DFT results

- ScCd [Pm-3m], on the lattice of AgCd: SCAN electronic density of states near the Fermi level (within about 0.2 eV) 0.711 states/eV per atom, mean Fermi velocity ⟨v_F⟩ 4.524 10⁵ m/s
- ZnBaSbF [P4/nmm, no. 129], in the SrZnSbF lattice: DFT (LDA) electronic density of states near the Fermi level (within about 0.2 eV) 0.067 states/eV per atom